Calculated properties

tetragonal PdNi2Al (#123) was studied in PBEsol, where its density of states N(E) averaged over approximately E_F ± 0.2 eV equals 0.887 states/eV per atom, its average band velocity magnitude at E_F equals 2.607 10⁵ m/s, its spin polarization near the Fermi level equals -38.89 % and its largest atomic spin magnetic moment equals 0.306 Bohr magnetons.
tetragonal VCrNi8 (#83) ((001) in-plane biaxial strain of +2.4%) was studied in r2SCAN, where its density of states N(E) averaged over approximately E_F ± 0.2 eV equals 1.197 states/eV per atom, its E_strained − E_unstrained equals 8.673 meV atom⁻¹ and its mean in-plane normal stress in the tension-positive convention equals 5.153 GPa.